Simulation summary

[r2SCAN meta-GGA] Rh2GeP (space group #26): bare intraband plasma frequency ħω_p = 3.65 eV, unscreened plasma energy (minimum over polarisation directions) = 2.78 eV, energy of the lowest-lying plasmon = 20.38 eV, solar absorptance at zero transmittance = 52 %, T_lum (film thickness 10 nm) = 22 %, spectral width of the hyperbolic regime = 0.13 eV
[HSE06 hybrid DFT] CsCuTcBr6 (space group #149): calculated smallest direct gap = 1.44 eV
[r2SCAN meta-GGA] Ba3MgTe2O9 (space group #164): DOS at the Fermi level = 0.009 per eV per atom
[r2SCAN meta-GGA] Y3Co4Ni2 (space group #187): plasma frequency = 2.52 eV, root mean square (RMS) electron velocity on the Fermi surface = 2.44 ×10⁵ m/s, bulk resistivity × electron mean free path = 23.6 ×10⁻¹⁶ Ω m², min. plasma freq. = 1.30 eV, ħω_p (max) = 2.94 eV, product of bulk resistivity and mean free path (ρ0λ) along the optimal axis = 17.7 ×10⁻¹⁶ Ω m²
[r2SCAN+U] Bi4FeAl7O18 (space group #3): abs(m_spin) on Fe (SOC) = 3.97 μ_B
[r2SCAN+rVV10 shifted to the HSE06 gap] K8H3Cl4F (space group #166): RI at 589 nm (polarization ⊥ c) = 1.57, refractive index at 589 nm for light polarized along c = 1.58
[r2SCAN+U] AgMnCrCl6 (space group #163): mn* parallel to the (001) plane = 4.7 mₑ, electron effective mass along c = 2.5 mₑ
[r2SCAN meta-GGA] Ni3GaAl2 (space group #123): EFG Vzz (Ga) = -1.22 ×10²¹ V/m², Ga quadrupolar asymmetry parameter ηQ = 0.00, unsigned quadrupole coupling constant (QCC) of Ga = 5.05 MHz, highest-frequency Ga NQR line = 2.53 MHz, EFG Vzz (Al) = 0.20 ×10²¹ V/m², Al quadrupolar asymmetry parameter ηQ = 0.00
[r2SCAN meta-GGA] LaMn2Ir3 (space group P6/mmm): shear modulus of elasticity = 78.5 GPa, Young's modulus of elasticity = 204 GPa, ν = 0.30, volumetric mass density = 13.1 g/cm³, B = 168 GPa, universal anisotropy = 0.02
[r2SCAN+rVV10] Na4Dy3TmSe8 (space group #166): me* = 0.54 mₑ
[r2SCAN meta-GGA] Nb4W3Mo4 (space group #12): atomic volume = 16.4 Å³/atom
[r2SCAN meta-GGA] Al2AmS4 (space group #66): conduction-band effective mass along a = 0.47 mₑ, b-axis electron effective mass = 0.48 mₑ, electron effective mass along c = 1.3 mₑ
[r2SCAN+U] LiCo2O4 (space group C2/c): electron effective mass for density of states calculations = 8.4 mₑ, effective density of states in the conduction band at room temperature = 6.1e+20 cm⁻³, energy of the next same-spin conduction band above the lowest conduction band = 0.00 eV, effective mass of holes = 3.3 mₑ, DOS effective mass m*_DOS (holes) = 3.7 mₑ, effective DOS Nv (T = 300 K) = 1.8e+20 cm⁻³
[r2SCAN meta-GGA] CoGaSn2Te (space group #123) (remark: metallic, and in good metals electrons carry most of the heat): Pugh's ratio B/G = 1.89, compressional wave velocity = 4.24 km/s, transverse speed of sound = 2.36 km/s, mean sound speed = 2.63 km/s, Debye temperature = 275 K, minimum lattice thermal conductivity = 0.62 W/(m K)
[r2SCAN meta-GGA] RbSb(SO4)2 (space group #155): atomic volume = 15.4 Å³/atom
[r2SCAN meta-GGA] Y2AuAs (space group #63): first-neighbor distance r(Y–As) = 2.82 Å, first-neighbor distance r(Y–Au) = 2.95 Å